First-principles data

Crystal & Space group & System & Functional & Result & experiment \\
\hline
In2GaAlP4 & Cm & on the lattice of In2GaAlAs4 & r2SCAN+rVV10 & calculated band gap 1.02 eV & unstrained Al0.25Ga0.25In0.5P (alloy, F-43m): band gap 2.25 eV (disordered alloy, at direct-indirect crossover composition) \\
monoclinic ZrHf6N7 & No. 12 & - & r2SCAN meta-GGA & electronic density of states near the Fermi level (within about 0.4 eV) 0.298 states/eV per atom & - \\
SnSi4 & R-3m & -1.2% biaxial strain in the (10-10) plane & GFN1-xTB (tight binding) & energy difference ΔE with respect to the unstrained lattice 3.143 meV per atom; ⟨σ∥⟩ (tension positive) -1.758 GPa & - \\
hexagonal MnTaB4 & No. 186 & ferromagnetic & DFT (PBEsol) & cell volume per atom 8.7 Å³/atom & - \\